We ran r2SCAN+rVV10 on 5-atom Mn nanocluster on adsorbate-free beta-Si3N4(0001) (lowest form found, unreacted with the surface) (remark: this method missed its lab check; an atom lies within the surface; the surface is metastable, as it has a lower form) and found that its detachment energy of one atom to an isolated adatom is -0.72 eV.

We ran RPBE on Al_6 on F-terminated TiN(111), F filling every site of the next N layer (lowest form found, unreacted with the surface) (remark: the same calculation in r2SCAN+rVV10 missed its lab check; the intact adatom is only metastable; a larger cell may hold a lower, longer shape; rests on an intact structure that is metastable against reacting with the surface; a cluster changed between flat and heaped in this method; an idealized termination) and found that its detachment energy of one atom to an isolated adatom is 1.80 eV.

When Al_5/Si(100)-p(2×2), clean, asymmetric dimers (lowest form found, unreacted with the surface) is calculated with r2SCAN+rVV10 (remark: this method missed its lab check; the flat form isn't level), the detachment energy of one atom to an isolated adatom is 0.91 eV.